{"formula": "ZnxCd1−xSe (x = 0.3125)/Cd0.25Mg0.75S0.3125Se0.6875 heterojunction, (001) orientation, at the in-plane lattice constant of InP", "xc": "HSE06 + SOC", "conduction band step from Zn0.3125Cd0.6875Se to Cd0.25Mg0.75S0.3125Se0.6875 [eV]": 0.730, "valence band step from Cd0.25Mg0.75S0.3125Se0.6875 to Zn0.3125Cd0.6875Se [eV]": 0.749, "computed Eg(Zn0.3125Cd0.6875Se) [eV]": 1.56, "computed Eg(Cd0.25Mg0.75S0.3125Se0.6875) [eV]": 3.04}
{"formula": "a-Al0.6Ta0.4O1.9/GaN", "xc": "r2SCAN", "remark": "a learned potential made the glass", "volumetric mass density of the gate dielectric [g/cm³]": 4.99, "optical permittivity of the dielectric": 3.12}